Simulation summary

| Crystal | System | Method | Remark | net Rh loading per cycle at T = 100 °C [atoms/nm²] |
|---|---|---|---|---|
| Rh(Me-amd)(CO)$_{2}$/purge/CH$_{3}$CH$_{2}$I/purge/H$_{2}$/purge sequence for thermal ALD of Rh on Rh(111) | doses: 10 Pa for 2 s then 100 Pa for 10 s then 100 Pa for 10 s, with 5 s purges, Me-amd: N,N'-dimethylacetamidinate | a mean-field microkinetic model on r2SCAN+rVV10//rev-vdW-DF2 (worse than guessing on published processes) | this model missed its lab check; the model has no sink for the precursor's carbon, so any that stays limits growth; the slab's lower magnetic state isn't used; no growth of Rh; that may be false, as this functional puts deposition too far uphill; not yet steady | 0.0076 |